First-principles data

We ran LAK on r²SCAN geometries on an O atom (bonded to 1 In and 2 Ga; 2.65 Å from the defect) at interstitial H (charge -1; as H on metal; nearest metals Ga at 1.7 Å, Zn at 1.7 Å, Ga at 3.0 Å, In at 3.3 Å and Ga at 3.4 Å) in InGaZnO$_{4}$ in the amorphous phase (remark: such values missed their lab check; a learned potential made the glass; the structure isn't a minimum in HSE06; usually not the lowest form at this charge) and found that its quadrupole coupling C_Q of ¹⁷O is 3.41 MHz.